{"formula": "WMo2Se3Te3", "case": "neutral Te-on-Se antisite (next to 3 Mo) in a sheet, 27-atom cell", "xc": "sX-LDA", "remark": "doubtful", "electron affinity (EA) [eV]": 3.58}
{"formula": "triclinic Re₂SeTe₃", "sg": "P1̄", "case": "free-standing 2D crystal, 2 layers thick", "xc": "BEEF-vdW", "electron affinity (EA) [eV]": 4.13}
{"formula": "monoclinic SnGeO₄", "sg": "C2/m", "case": "(0 0 1) slab, 14.8 Å thick film", "xc": "LDA", "electron affinity (EA) [eV]": 6.08}
{"formula": "In₄Se₃S", "case": "Ga_{In} center (site 1 of 4) in a sheet, 25% Ga substitution", "xc": "r2SCAN+D4", "remark": "doubtful", "electron affinity (EA) [eV]": 4.18}
{"formula": "orthorhombic CsNa₂H₃", "sg": "Immm", "case": "(1 0 0) slab, 8.2 Å thick film", "xc": "HSE06", "electron affinity (EA) [eV]": 0.76}
{"formula": "monoclinic LaPbO₂Cl", "sg": "P2₁/m", "case": "(0 1 0) slab, 8.2 Å thick film", "xc": "PBEsol+D3", "electron affinity (EA) [eV]": 1.68}
{"formula": "antimony trisulfide", "case": "free-standing 2D crystal", "xc": "PBEsol", "electron affinity (EA) [eV]": 4.07}
{"formula": "α-vanadium pentoxide", "sg": "Pmmn", "case": "(1 0 0) slab, 3.5 Å thick film", "measured": "V2O5 (Pmmn): electron affinity 6.46 eV", "xc": "r2SCAN+D3(BJ)", "electron affinity (EA) [eV]": 5.22}
{"formula": "trigonal Li₃LaAs₂", "sg": "P3̄m1", "case": "(101̄0) slab, 14.9 Å thick film", "xc": "HSE06", "electron affinity (EA) [eV]": 3.41}
{"formula": "monoclinic W₃MoS₄Te₄", "sg": "Cm", "case": "free-standing 2D crystal, 2 layers thick", "xc": "r2SCAN+rVV10", "electron affinity (EA) [eV]": 3.85}
{"formula": "Ag2TeI4", "sg": "I4/m", "case": "(101) surface, 11.0 Å film", "xc": "r2SCAN+rVV10", "electron affinity (EA) [eV]": 3.91}
{"formula": "H2PbAlO2F3", "sg": "P-1", "case": "(010) surface, 11.6 Å film", "xc": "BEEF-vdW", "electron affinity (EA) [eV]": 3.01}
{"formula": "monoclinic rhodium(III) bromide", "sg": "C2/m", "case": "free-standing 2D crystal, 1L nanosheet", "xc": "LDA", "electron affinity (EA) [eV]": 4.69}
{"formula": "orthorhombic MgZnSe₂", "sg": "Pmn2₁", "case": "(1 0 0) slab, 4.1 Å thick film", "xc": "PBEsol", "electron affinity (EA) [eV]": 3.35}
{"formula": "orthorhombic In₂GaAs₃", "sg": "Cmc2₁", "case": "(1 0 0) slab, 12.3 Å thick film", "xc": "r2SCAN+D3(BJ)", "electron affinity (EA) [eV]": 3.97}
{"formula": "Pb3Sn2S4Se", "sg": "I4mm", "case": "(100) surface, 6.2 Å film", "xc": "r2SCAN", "remark": "doubtful: the cells may differ in a second way, such as a distortion that only some of them made, so their differences needn't come from the stated change", "electron affinity (EA) [eV]": 3.86}
{"formula": "monoclinic Ca₂Ni₃O₈", "sg": "C2/m", "case": "(1 1 0) slab, 15.0 Å thick film", "xc": "LDA", "electron affinity (EA) [eV]": 5.20}
{"formula": "tetragonal AgGa₂AsSe₂", "sg": "I4̄m2", "case": "(1 0 0) slab, 4.0 Å thick film", "xc": "HSE06", "electron affinity (EA) [eV]": 3.93}
{"formula": "BaSrZnP2", "sg": "Cmc21", "case": "(100) surface, 6.4 Å film", "xc": "HSE06", "electron affinity (EA) [eV]": 2.22}
{"formula": "ZrTiSnS₆", "case": "Sn_{Ti}⁰ center in a sheet, 36 atoms/cell", "xc": "LDA", "electron affinity (EA) [eV]": 6.10}
{"formula": "Rb₂AgRhCl₆", "case": "film, in (101̄0) orientation,, ≈12-Å-thick layer with the outermost Rb substituted by Cs, indices in the ordered crystal's lattice basis", "xc": "PBEsol", "electron affinity (EA) [eV]": 3.28}
{"formula": "tetragonal thorium tetrachloride", "sg": "I4₁/a", "case": "(1 0 0) slab, 9.7 Å thick film", "xc": "HSE06", "electron affinity (EA) [eV]": 3.58}
{"formula": "BiInSe3", "sg": "Pnma", "case": "(010) surface, 4.1 Å film", "xc": "HSE12s", "electron affinity (EA) [eV]": 4.16}
{"formula": "InAlN2", "sg": "Pna21", "case": "(010) surface, 6.6 Å film", "xc": "PBEsol", "electron affinity (EA) [eV]": 4.30}
{"formula": "orthorhombic HfGeSi₂O₈", "sg": "Cmm2", "case": "(1 0 0) slab, 9.2 Å thick film", "xc": "PBEsol", "electron affinity (EA) [eV]": 5.96}
{"formula": "orthorhombic GaAl₄AsSb₄", "sg": "Imm2", "case": "(1 0 0) slab, 8.6 Å thick film", "xc": "HSE06", "electron affinity (EA) [eV]": 3.93}
{"formula": "orthorhombic SnGe₂", "sg": "Cmcm", "case": "(1 1 0) slab, film thickness: 8.2 Å, termination: H", "xc": "PBEsol", "electron affinity (EA) [eV]": 3.68}
{"formula": "tetragonal LiCaAs", "sg": "P4/nmm", "case": "(0 0 1) slab, 13.7 Å thick film", "xc": "LAK", "electron affinity (EA) [eV]": 1.69}
{"formula": "monoclinic GeSbSe", "sg": "C2/m", "case": "free-standing 2D crystal, 1L nanosheet", "xc": "vdW-DF3-opt1", "electron affinity (EA) [eV]": 4.43}
{"formula": "monoclinic Pb₂HgO₂Cl₂", "sg": "C2/m", "case": "free-standing 2D crystal, 1L nanosheet", "xc": "rev-vdW-DF2", "electron affinity (EA) [eV]": 3.43}
{"formula": "monoclinic MgPb₆S₇", "sg": "C2/m", "case": "(1 0 0) slab, 12.9 Å thick film", "xc": "LDA", "electron affinity (EA) [eV]": 3.65}
{"formula": "monoclinic Rb₂Cd₂OSe₂", "sg": "C2/m", "case": "(0 1 0) slab, 10.6 Å thick film", "xc": "LDA", "electron affinity (EA) [eV]": 3.50}